With r²SCAN, we obtain for Hf₅Zr₂₀C₂₅O (No. 79) (non-spin-polarized) a mass density of 7.65 g/cm^3, a cohesive energy of 7.66 eV per atom and a D(E_F) of 0.158 per eV per atom.
With HSE06+D3, we obtain for ordered CuTe₀.₅Se₁.₅ (No. 4) a mass density of 7.04 g/cm^3 and an energy relative to the most stable decomposition products of 22 meV/atom.
With r2SCAN+rVV10, we obtain for KTaCl₆ (No. 148) a mass density of 3.44 g/cm^3, an energy relative to the most stable decomposition products of 7 meV/atom and a cohesive energy of 4.00 eV per atom.
Calculations on Sr₃SiO₅ (No. 140) with r²SCAN yield a mass density of 4.83 g/cm^3, an energy relative to the most stable decomposition products of 11 meV/atom and a cohesive energy of 5.91 eV per atom.
With PBEsol, we obtain for Ca₇Au(O₂)₈ (No. 1) a mass density of 4.08 g/cm^3, an energy relative to the most stable decomposition products of 126 meV/atom and a D(E_F) of 0.05 per eV per atom.
With r²SCAN, we obtain for Ca2Ni6As5 (C2/m) a mass density of 6.70 g/cm^3, an energy relative to the most stable decomposition products of 100 meV/atom, a cohesive energy of 4.10 eV per atom and a D(E_F) of 0.56 per eV per atom.
Calculations on MgCd3S4 (Pmn21) with r2SCAN+rVV10 yield a mass density of 4.17 g/cm^3, an energy relative to the most stable decomposition products of 13 meV/atom and a cohesive energy of 3.27 eV per atom.
With r²SCAN, we obtain for ZnZrF₆ (No. 148) a mass density of 3.77 g/cm^3, an energy relative to the most stable decomposition products of 15 meV/atom and a cohesive energy of 5.01 eV per atom.
With r²SCAN, we obtain for Ni₂₁In₂P₆ (No. 225) a mass density of 8.23 g/cm^3, an energy relative to the most stable decomposition products of -15 meV/atom, a cohesive energy of 4.65 eV per atom and a D(E_F) of 0.39 per eV per atom.
Calculations on TlSe-type TlInTe₂ with r2SCAN+rVV10 yield a mass density of 7.27 g/cm^3, an energy relative to the most stable decomposition products of -78 meV/atom and a cohesive energy of 2.98 eV per atom.
With r2SCAN+rVV10, we obtain for NaTl₃Se₄ (No. 13) a mass density of 7.69 g/cm^3, an energy relative to the most stable decomposition products of 18 meV/atom, a cohesive energy of 2.88 eV per atom and a D(E_F) of 0.23 per eV per atom.
Calculations on Ba₃AuIn (No. 62) with r²SCAN yield a mass density of 5.89 g/cm^3, an energy relative to the most stable decomposition products of 71 meV/atom, a cohesive energy of 2.89 eV per atom and a D(E_F) of 0.81 per eV per atom.